With ωB97M-V without VV10//ωB97X-D3(BJ), we obtain for gaseous MgCpCl (name: chloro(cyclopentadienyl)magnesium) a total dipole moment of 3.02 D. Calculations on an isolated neutral Re–Tl atom pair (lowest-energy state found, μ > 0 for Tl(δ+) polarity) with scalar-relativistic r2SCAN yield a dipole moment at R = 0.45 Å of 0.39 D, a dipole moment at R = 0.5 Å of -2.09 D, a dipole moment at R = 0.6 Å of -4.95 D, a dipole moment at R = 0.7 Å of -5.35 D, a dipole moment at R = 0.8 Å of -4.69 D and a dipole moment at R = 0.9 Å of -4.76 D. With ωB97M-V without VV10//ωB97X-D3(BJ), we obtain for gaseous CrO2Et2 (name: diethyldioxochromium) a total dipole moment of 3.23 D. With ωB97X-D3(BJ), we obtain for gaseous Cu(P(CH2)(CH3)2)Cp a permanent dipole moment of 5.28 D.